Computed values

the gas-phase dissociation SnMe3Br⁺ → SnMe2Br + CH3⁺ was studied in ωB97M-V//ωB97X-D3(BJ) (remark: not checked against measurements), where its dissociation energy at 0 K equals 3.57 eV.
Within ωB97M-V//ωB97X-D3(BJ), the gas-phase dissociation GaMe3(OMe2)⁺ → GaMe2(OMe2) + CH3⁺ (remark: not checked against measurements) is found to have a dissociation energy at 0 K of 5.30 eV.
Within ωB97M-V//ωB97X-D3(BJ), the gas-phase dissociation MoO(NMe2)⁻ → MoO + NMe2⁻ (remark: not checked against measurements) is found to have a dissociation energy at 0 K of 3.95 eV.
Within ωB97M-V//ωB97X-D3(BJ), [CHFClI]⁻ (loose complex) → Cl⁻ + CHFI in the gas phase (remark: not checked against measurements) is found to have a dissociation energy at 0 K of 1.20 eV.
the gas-phase dissociation MoCl5(NHMe)⁻ → MoCl5⁻ + NHMe was studied in ωB97M-V//ωB97X-D3(BJ) (remark: not checked against measurements; far from the other functionals), where its dissociation energy at 0 K equals 1.41 eV.
the gas-phase dissociation Hf(NH2)(NMe2)2⁻ → Hf(NH2)(NMe2)⁻ + NMe2 was studied in ωB97M-V//ωB97X-D3(BJ) (remark: not checked against measurements), where its dissociation energy at 0 K equals 3.85 eV.
Within ωB97M-V//ωB97X-D3(BJ), the gas-phase dissociation Sn(vinyl)⁺ → Sn⁺ + C2H3 (remark: not checked against measurements) is found to have a dissociation energy at 0 K of 3.00 eV.
Within ωB97M-V//ωB97X-D3(BJ), the gas-phase dissociation InMe2F⁺ → InMeF + CH3⁺ (remark: not checked against measurements) is found to have a dissociation energy at 0 K of 3.33 eV.
Within ωB97M-V//ωB97X-D3(BJ), the gas-phase dissociation GeH3(iPr)⁺ → GeH3⁺ + iPr (remark: not checked against measurements) is found to have a dissociation energy at 0 K of 1.94 eV.
Within ωB97M-V//ωB97X-D3(BJ), the dissociation of gaseous HCOOH⁺ into HOCH and O⁺ (parent molecule: formic acid) (remark: not checked against measurements) is found to have a dissociation energy at 0 K of 10.16 eV.
gas-phase bond cleavage in NiCl₂(AsH₃)⁻ yielding NiCl(AsH₃) + Cl⁻ was studied in ωB97M-V//ωB97X-D3(BJ) (remark: not checked against measurements), where its dissociation energy at 0 K equals 1.90 eV.
the gas-phase dissociation Me-amd⁺ (rearranged) → CH3NC(CH3)N + CH3⁺ (parent molecule: the neutral radical of the N,N'-dimethylacetamidinato ligand) was studied in ωB97M-V//ωB97X-D3(BJ) (remark: not checked against measurements), where its dissociation energy at 0 K equals 4.72 eV.
the gas-phase dissociation InF3(C2H4)⁺ (rearranged) → InF2(C2H4) + F⁺ was studied in ωB97M-V//ωB97X-D3(BJ) (remark: not checked against measurements), where its dissociation energy at 0 K equals 11.87 eV.
the dissociation of gaseous SiHClI⁺ into SiHI and Cl⁺ was studied in ωB97M-V//ωB97X-D3(BJ) (remark: not checked against measurements), where its dissociation energy at 0 K equals 8.73 eV.
Within ωB97M-V//ωB97X-D3(BJ), the CHI₂⁻ + H dissociation channel of gas-phase CH₂I₂⁻ (a loose complex of fragments) (remark: not checked against measurements) is found to have a dissociation energy at 0 K of 3.33 eV.
gas-phase bond cleavage in ZrF₄(CO)⁻ yielding ZrF₃(CO) + F⁻ was studied in ωB97M-V//ωB97X-D3(BJ) (remark: not checked against measurements), where its dissociation energy at 0 K equals 4.24 eV.